Simulation summary

1. tetragonal Ba2GeTe2F2 in #115, neutral Te-on-Ge antisite defect, supercell size: 28 atoms, reference: pure elements: SevenNet-0 (machine-learned potential) ΔE_f 0.29 eV
2. tetragonal GdScGe in #139: DFT-HSE06 electronic density of states near the Fermi level (within about 0.2 eV) 0.297 states/eV per atom, spin polarization around the Fermi energy 58.31 %, largest single-site spin moment (m_max) 7.406 μ_B